DFT results

amorphous HfO₂ with 6.7×10¹⁴ OH/cm², (cyclopentadienyl)tris(dimethylamido)hafnium adsorbed on a full inhibitor layer of octylphosphonic acid (bound by OctPO3H2 + OH* → PC8H17O3* + H* + H2O; 5.0 per nm²), supercell area 1.19 nm², p_gas = 10 Pa | transition-state theory on r²SCAN+rVV10 (remark: not checked against measurements; one patch of a glass that a learned potential made; the reference layer relaxed to a lower form; with estimated vibrations) | log10(equilibrium coverage) of the molecularly adsorbed species at 250 °C, as a fraction of sites and with reactions neglected -10.0